{"formula": "first intermediate in the aqueous cleavage of the Si-Ge bond of SiH2(GeH3)-GeH3 (a cluster model of SiGe) by HF2⁻ with NH4⁺", "case": "3 further explicit waters, etchant at 1 mol/L, its parts already together, associative path; at this point: adduct", "xc": "B3LYP-D4/C-PCM", "Si-Ge distance (bond to the leaving group) [Å]": 2.396, "Si-F distance (new bond) [Å]": 1.858, "angle between the new bond and the bond to the leaving group [degrees]": 91}
{"formula": "first TS on the Si–Ge cleavage pathway for F⁻ attack on the SiGe model cluster SiH(SiH₃)₂-GeH₃ in aqueous solution", "case": "3 further explicit waters, etchant at 1 mol/L, associative path; at this point: Si-F forms", "xc": "B3LYP-D4/C-PCM", "Si-Ge distance (bond to the leaving group) [Å]": 2.492, "magnitude of the imaginary frequency [cm-1]": 84, "Si-F distance (forming bond) [Å]": 2.093, "angle between the forming bond and the bond to the leaving group [degrees]": 176}
{"formula": "first reaction intermediate formed when the OH⁻ ion cleaves the Si-Ge bond of SiH(OH)₂-GeH₃ (a model cluster for SiGe) in aqueous solution", "case": "3 further explicit waters, etchant at 1 mol/L, associative path; at this point: adduct", "xc": "B3LYP-D4/C-PCM", "Si-Ge distance (bond to the leaving group) [Å]": 2.426}
{"formula": "water-solvated SiH₂(OH)-Ge(SiH₃)₃", "case": "reactant state, dash marks the bond to be attacked", "xc": "B3LYP-D4/C-PCM", "Si-Ge distance (bond to the leaving group) [Å]": 2.392}